Simulation summary

Within DD-RSH-CAM, tetragonal AlB3N4 (P-4m2) is found to have a computed energy band gap of 5.60 eV.
HfAg2 (P4/nmm) (at 5 GPa) was studied in PET-OMat-S (machine-learned potential), where its V/N equals 18.4 Å3/atom.